Simulation summary

the Σ3 (112) symmetric tilt grain boundary about the [1$\bar{1}$0] axis in CsCl-type NiAl, with Ru substituting for Ni (1.24 solute atoms per nm²) was studied in r2SCAN (remark: not checked against measurements), where its E$_{seg}$ at the most stable site vs. the same site type in bulk NiAl (negative if bound) equals -0.11 eV.